First-principles data

| Compound | Symmetry | System | Functional | Remark | Gallium-69 hyperfine parameter along the principal axis of weakest coupling [MHz] | Intermediate-magnitude principal value of the ⁶⁹Ga hyperfine tensor [MHz] | Largest-magnitude principal value of the ⁶⁹Ga hyperfine tensor [MHz] |
|---|---|---|---|---|---|---|---|
| wurtzite GaN | P63mc | F on N's site next to a vacancy of Ga, charge +2, spin 3/2, about Cs symmetry, nucleus: Ga with 4 N at 1.93 to 1.94 Å, 1.93 Å from the atom with the most spin, mean of 2 alike, the lower in isotropic coupling's size of 2 such | HSE | a state with opposed spins is lower; the ground state is unsure; the isotropic part lacks core polarization | -34.7 | -35.1 | -35.9 |